Calculated properties

- an O vacancy with added NH near the interface of amorphous Al2O3 on bixbyite In2O3(001), 0.1 Å into the amorphous Al2O3 from interface 1: HISS (remark: one site in one model; shallow levels aren't counted) most stable charge state for EF at the bixbyite In2O3 VBM 2 e, q_stable (EF = E_CBM of bixbyite In2O3) 0.00 e